According to B3LYP-D4/C-PCM with 12 explicit outer waters, the [Bi(NH3)2(H2O)6]3+ cation in aqueous media (dodecahedral, singlet) has a mean bond length from Bi to ammonia of 2.453 Å, a mean bond length from Bi to water of 2.611 Å, a number of hydrogen bonds donated to the outer waters of 14 and a number of hydrogen bonds accepted from the outer waters of 3.